rev-vdW-DF2 predicts that the band of the antisymmetric C-H stretch of CH3 bonded to N (the higher in wavenumber of 2 such; 4 modes per cell) at the reacting site after the step O-H* + SiMe2(NMe2)2 → O-SiMe(NMe2)2* + CH4 on amorphous SiO2 with a surface OH density of 4.1 nm⁻² (computational cell 1.5 nm² in area) (remark: not checked against measurements; one small patch, and a learned potential made the glass; the product may have lower forms) has an infrared intensity (per cell, field normal to the surface) of 5.0 km/mol. HSE06 (relaxed in HSE06) predicts that O_i in a-In-Zn-O (In:Zn = 5:1) (at a site where it rests at charge 0 as a peroxide ion, with O bonded to In at 2.24 Å, In at 2.26 Å, In at 2.48 Å, and O bonded to Zn at 1.99 Å, In at 2.16 Å, In at 2.47 Å) (remark: a learned potential made the glass; not checked against measurements, and a related check on crystals missed; the RPA puts such levels lower in energy; one site in one model) has a transition level below conduction band (0/-2) of 0.60 eV.